First-principles data

| formula | symmetry | system | method | remark | result |
|---|---|---|---|---|---|
| 2H-WS2 | P63/mmc | I on S's site | DD-RSH-CAM | a charge may not be stable; this method missed its lab check | trap level E$_t$ − E$_v$ (0/1-) 1.53 eV; trap depth E$_c$ − E$_t$ (0/1-) 0.09 eV |
| Ta3N5 | Cmcm | Si on N's site, on the 8f site with 4 Ta neighbours at a mean 2.12 Å | DD-RSH-CAM | a charge may not be stable; a lower state may be missing; this method missed its lab check | trap level E$_t$ − E$_v$ (1+/1-) 2.19 eV; trap depth E$_c$ − E$_t$ (1+/1-) 0.11 eV |